Calculated properties

| Crystal | Method | Remark | Result |
|---|---|---|---|
| Li<sub>2</sub>S (110)/cubic PbTiO<sub>3</sub> (100) heterojunction, lattice match 2 | r2SCAN+rVV10 with HSE06 band edges | - | valence-band edge of Li<sub>2</sub>S above that of PbTiO<sub>3</sub> 0.771 eV; conduction-band edge of Li<sub>2</sub>S above that of PbTiO<sub>3</sub> 2.39 eV |
| film of ScNi<sub>2</sub> (100) on ZnF<sub>2</sub> (100) | r2SCAN+rVV10 | this method failed a lab check: work of separation | ideal work of separation (W<sub>sep</sub>) 2.92 J m⁻² |